Simulation summary

Crystal	System	Method	Remark	Result
isolated Na⁰–Sn⁰ atom pair	lowest electronic state found, relative to the separated-atom limit	scalar-relativistic MP2	not checked against measurements	two-body interaction energy at 0.25 Å separation 6110.3 eV; two-body interaction energy at 0.3 Å separation 4036.4 eV; two-body interaction energy at 0.35 Å separation 2817.6 eV; two-body interaction energy at 0.4 Å separation 2014.8 eV; two-body interaction energy at 0.45 Å separation 1453.4 eV; two-body interaction energy at 0.5 Å separation 1066.2 eV
isolated Br⁰–Lu⁰ atom pair	lowest electronic state found, relative to the separated-atom limit	scalar-relativistic MP2	not checked against measurements; less sure, as one determinant describes the pair poorly	two-body interaction energy at 1.1 Å separation 128.1 eV; two-body interaction energy at 1.2 Å separation 83.87 eV
isolated P⁰–Lu⁰ atom pair	lowest electronic state found, relative to the separated-atom limit	scalar-relativistic ωB97M-V	not checked against measurements	two-body interaction energy at 1.2 Å separation 48.28 eV; two-body interaction energy at 1.3 Å separation 30.81 eV; two-body interaction energy at 1.4 Å separation 19.76 eV; two-body interaction energy at 1.5 Å separation 12.55 eV; two-body interaction energy at 1.6 Å separation 7.493 eV; two-body interaction energy at 1.8 Å separation 1.228 eV
isolated F⁰–Sn⁰ atom pair	lowest electronic state found, relative to the separated-atom limit	scalar-relativistic PBE0	not checked against measurements	two-body interaction energy at 1.1 Å separation 43.04 eV; two-body interaction energy at 1.2 Å separation 23.72 eV; two-body interaction energy at 1.3 Å separation 11.70 eV; two-body interaction energy at 1.4 Å separation 4.380 eV; two-body interaction energy at 1.5 Å separation 0.007 eV; two-body interaction energy at 1.6 Å separation -2.527 eV
isolated Ru⁰–In⁰ atom pair	lowest electronic state found, relative to the separated-atom limit	scalar-relativistic ωB97M-V	not checked against measurements	two-body interaction energy at 0.8 Å separation 593.4 eV; two-body interaction energy at 0.9 Å separation 364.4 eV; two-body interaction energy at 1 Å separation 233.5 eV; two-body interaction energy at 1.1 Å separation 152.6 eV; two-body interaction energy at 1.2 Å separation 100.2 eV; two-body interaction energy at 1.3 Å separation 65.68 eV
isolated He⁰–Be⁰ atom pair	lowest electronic state found, relative to the separated-atom limit	scalar-relativistic Hartree-Fock	not checked against measurements	two-body interaction energy at 2 Å separation 0.645 eV; two-body interaction energy at 2.2 Å separation 0.419 eV; two-body interaction energy at 2.4 Å separation 0.266 eV; two-body interaction energy at 2.6 Å separation 0.165 eV; two-body interaction energy at 2.8 Å separation 0.102 eV; two-body interaction energy at 3 Å separation 0.062 eV
isolated Rh⁰–Xe⁰ atom pair	lowest electronic state found, relative to the separated-atom limit	scalar-relativistic r²SCAN	not checked against measurements	two-body interaction energy at 1.4 Å separation 47.72 eV; two-body interaction energy at 1.5 Å separation 30.89 eV; two-body interaction energy at 1.6 Å separation 19.96 eV; two-body interaction energy at 1.8 Å separation 8.112 eV; two-body interaction energy at 2 Å separation 2.739 eV; two-body interaction energy at 2.2 Å separation 0.641 eV
isolated Hg⁰–Tl⁰ atom pair	lowest electronic state found, relative to the separated-atom limit	scalar-relativistic LDA	not checked against measurements; lacks spin-orbit coupling, which matters here	two-body interaction energy at 2 Å separation 4.869 eV; two-body interaction energy at 2.2 Å separation 1.483 eV; two-body interaction energy at 2.4 Å separation 0.097 eV; two-body interaction energy at 2.6 Å separation -0.417 eV; two-body interaction energy at 2.8 Å separation -0.555 eV
isolated H⁰–Ag⁰ atom pair	lowest electronic state found, relative to the separated-atom limit	scalar-relativistic CCSD(T)	not checked against measurements	two-body interaction energy at 0.6 Å separation 56.17 eV; two-body interaction energy at 0.7 Å separation 30.78 eV; two-body interaction energy at 0.8 Å separation 16.90 eV; two-body interaction energy at 0.9 Å separation 8.924 eV; two-body interaction energy at 1 Å separation 4.170 eV; two-body interaction energy at 1.1 Å separation 1.285 eV
isolated H⁰–Ti⁰ atom pair	lowest electronic state found, relative to the separated-atom limit	scalar-relativistic CCSD(T)	not checked against measurements	two-body interaction energy at 0.6 Å separation 38.55 eV; two-body interaction energy at 0.7 Å separation 22.85 eV; two-body interaction energy at 0.8 Å separation 13.91 eV; two-body interaction energy at 0.9 Å separation 8.418 eV; two-body interaction energy at 1 Å separation 4.849 eV; two-body interaction energy at 1.1 Å separation 2.458 eV
isolated Sb⁰–Bi⁰ atom pair	lowest electronic state found, relative to the separated-atom limit	scalar-relativistic r²SCAN	not checked against measurements	two-body interaction energy at 0.9 Å separation 592.7 eV; two-body interaction energy at 1 Å separation 376.5 eV; two-body interaction energy at 1.1 Å separation 241.1 eV
isolated Cd⁰–Xe⁰ atom pair	lowest electronic state found, relative to the separated-atom limit	scalar-relativistic Hartree-Fock	not checked against measurements	two-body interaction energy at 1.4 Å separation 60.17 eV; two-body interaction energy at 1.5 Å separation 42.16 eV; two-body interaction energy at 1.6 Å separation 30.02 eV; two-body interaction energy at 1.8 Å separation 15.80 eV; two-body interaction energy at 2 Å separation 8.703 eV; two-body interaction energy at 2.2 Å separation 5.016 eV